Calculated properties

compound, theory, remark, result
Ti(0001) [P63/mmc]/Ba2Bi2O5(100) [P21/c] stack, r2SCAN+rVV10, this method failed a lab check: work of separation, work of interfacial separation 2.50 J m-2
Ti5Si3(10-10) [P63/mcm]/ZrS3(001) [P21/m] stack, r2SCAN+rVV10, this method failed a lab check: work of separation, work of interfacial separation 3.57 J m-2
Ba3SnO(110) [Pm-3m]/CuAl(11-2) [C2/m] stack, r2SCAN+rVV10, -, work of interfacial separation 1.14 J m-2; shortest interatomic distance across the interface 2.77 Å; work function difference (Ba3SnO minus CuAl) -2.51 eV
MgBr2(0001) [P-3m1]/CuAlS2(110) [I-42d] stack, r2SCAN+rVV10, -, work of interfacial separation 0.176 J m-2; shortest interatomic distance across the interface 3.48 Å; interface dipole Δ -0.0642 eV
I4/mcm Mo2B(001) on Fd-3m Ge(100), r2SCAN+rVV10, this method failed a lab check: work of separation, work of interfacial separation 3.53 J m-2
LiF(100) [Fm-3m]/Pb2OClF(010) [Cmme] stack, r2SCAN+rVV10, -, work of interfacial separation 0.197 J m-2; shortest interatomic distance across the interface 2.51 Å; interface dipole Δ -0.544 eV
"Pnma Mg2SiO4(101) on R-3m B6As(0001), fit 2", r2SCAN+rVV10, -, work of interfacial separation 2.42 J m-2; shortest interatomic distance across the interface 1.48 Å; interface dipole Δ -3.11 eV
Cu(111) [Fm-3m]/YSi(010) [Cmcm] stack, r2SCAN+rVV10, -, work of interfacial separation 2.36 J m-2; shortest interatomic distance across the interface 2.50 Å; work function difference (Cu minus YSi) 2.54 eV
Re(0001)–Mo2N(101) interface, r2SCAN+rVV10, -, work of separation (WoS) 4.38 J m-2; work of adhesion (lesser of the work of separation and twice the metal surface energy) 4.38 J m-2; Young–Dupré contact angle 68.4 deg; interfacial separation 1.03 Å
F-43m ZnTe(110) on R3m GeTe(11-20), r2SCAN+rVV10, -, work of interfacial separation 0.672 J m-2; shortest interatomic distance across the interface 2.68 Å; interface dipole Δ -0.0118 eV
LiCl(100) [Fm-3m]/AlGa3N4(010) [Cm] [wurtzite (11-20)] stack, r2SCAN+rVV10, -, work of interfacial separation 0.638 J m-2; shortest interatomic distance across the interface 1.93 Å; interface dipole Δ -0.465 eV
"LaZn(110) [Pm-3m]/SrO(100) [Fm-3m] stack, fit 2", r2SCAN+rVV10, this method failed a lab check: work of separation, work of interfacial separation 0.888 J m-2